1. magnesium oxide in Fm-3m, substitutional S impurity at the O site (S<sub>O</sub>), charge-state-specific ground-state geometry: DD-r2SCAN (remark: not checked against measurements) isotropic elastic dipole in charge state 0 (positive for lattice expansion) 18.9 eV